First-principles data

| formula | case | functional | remark | He ion energy at which the maximum energy transfer equals the threshold recoil energy [eV] | Ne ion energy at which the maximum energy transfer equals the threshold recoil energy [eV] | Ar ion energy at which the maximum energy transfer equals the threshold recoil energy [eV] | Kr ion energy at which the maximum energy transfer equals the threshold recoil energy [eV] | Xe ion energy at which the maximum energy transfer equals the threshold recoil energy [eV] | knock-on threshold (incident electron energy) [keV] |
|---|---|---|---|---|---|---|---|---|---|
| monolayer of MoS2, then modified (S replaced by 2 O: 2.9 per nm²) | recoil ejection of S from the surface, kick along the outward normal to the S atom, which has 4 S-Mo bonds to the surface and lies 2.17 Å below the highest atom, 1.40 nm² cell at 0 K | r²SCAN molecular dynamics | not checked against measurements; it passes close to another atom; from the kinematics of one elastic head-on hit from behind, so not a sputtering threshold | 19.2 | 7.97 | 7.65 | 9.44 | 12.0 | 101 |
| bixbyite In₂O₃(111) fluorinated with 3.4 bridging F per nm² | recoil ejection of O from the surface, PKA: O with 3 O–In bonds to the surface, depth from topmost atom: 0.63 Å, direction: outward normal, cell: 1.78 nm², temperature: 0 K | r²SCAN molecular dynamics | not checked against measurements; from the kinematics of one elastic head-on hit from behind, so not a sputtering threshold | 10.6 | 6.87 | 8.30 | 12.6 | 17.5 | 47.2 |
| monoclinic HfO₂(001) after amination, with bridging NH₂ (3.8 per nm²) and bridging OH (3.8 per nm²) | recoil ejection of O from the surface, PKA: O with 2 O–Hf bonds to the surface, depth from topmost atom: 1.25 Å, direction: outward normal, cell: 1.06 nm², temperature: 0 K | r²SCAN molecular dynamics | not checked against measurements; from the kinematics of one elastic head-on hit from behind, so not a sputtering threshold | 16.9 | 11.0 | 13.2 | 20.1 | 27.9 | 73.6 |
| F-modified Mo(100) (5.1 F nm⁻² added to the bare surface) | recoil ejection of F from the surface, F recoil perpendicular to and away from the surface, outermost site, 2 F–Mo surface bonds, cell area 0.79 nm², 0 K | r²SCAN molecular dynamics | this method missed its lab check on differences between elements' cohesive energies; the fragment may still share charge with the slab where its flight was stopped; r2SCAN probably overstates the slab's magnetism; from the kinematics of one elastic head-on hit from behind, so not a sputtering threshold | 10.1 | 5.83 | 6.67 | 9.67 | 13.2 | 48.2 |